First-principles data

PBEsol predicts that YAgOSe in P4/nmm, #129 has a K0 of 86 GPa.

PET-OMAD-S (machine-learned potential) predicts that Ti4CN3 in Cmmm has a K0 of 282 GPa.

GFN1-xTB (tight binding) predicts that Ti3N in R-3c, #167 has a K0 of 185 GPa.

PBEsol gives Sc3HfSb2C2 in P3m1, #156 a K0 of 115 GPa.